Calculated properties

wurtzite aluminum nitride, sulfur-for-nitrogen substitution next to a beryllium-for-aluminum substitution, charge 0, atom: Be with 3 N at 1.76 to 1.77 Å and 1 S at 2.12 Å, part of the defect; r2SCAN ΔSCF (remark: such values missed their lab check, which had only other elements; functionals differ on Be's initial-state shifts); initial-state contribution to the Be 1s core-level shift relative to substitutional Be on the Al site in charge state -1 0.45 eV; final-state contribution to the Be 1s core-level shift relative to Be on the Al site in charge state -1 -0.03 eV